ZnLiCsF6 (P312) by HSE06 => DOS within ~0.2 eV of EF 0.883 states/eV per atom
PbGe3Se2Te2 (Cm) by HSE06 (remark: doubtful) => orientationally averaged effective hole mass (harmonic average) 0.264 m_0
InHg2CuSe4 (I-4), (001) in-plane biaxial strain of -0.5% by PBEsol (remark: without LO-TO splitting) => ω_max(Γ) 211 cm^-1
MgCdZnS3 (P1) by PBEsol (remark: without LO-TO splitting) => ω_max(Γ) 351 cm^-1